Computed values

Q: What does DFT (r2SCAN) give for the potassium scandium telluride KScTe2 (No. 166)?
A: The crystal density is 4.32 g/cm^3, the signed distance to the hull of all other phases (positive above) is -70 meV/atom and the cohesive energy per atom is 3.84 eV atom⁻¹.

Task: estimate the DFT (r2SCAN) result for the (201) surface plane of zirconium sulfide Zr3S4 (No. 65).
Answer: E_vac − EF 3.58 eV